Calculated properties

Cd7 S1 Se2 Te4 (Cm, #8), -0.8% biaxial strain in the (001) plane | DFT (PBE) | lattice parameter along the a axis: 32.12 Å | lattice parameter b: 4.492 Å | c-axis length: 6.442 Å | density: 5.420 g cm⁻³ | average nearest-neighbor distance: 2.702 Å | shortest center-to-vertex distance in the S coordination polyhedron: 2.577 Å
Cs2 I2 Ni3 P2 (Fmm2, #42), at 1 GPa | DFT (PBEsol) | lattice parameter along the a axis: 6.186 Å | lattice parameter b: 14.27 Å | c-axis length: 10.88 Å | density: 5.237 g cm⁻³ | average nearest-neighbor distance: 2.574 Å | shortest center-to-vertex distance in the Cs coordination polyhedron: 3.555 Å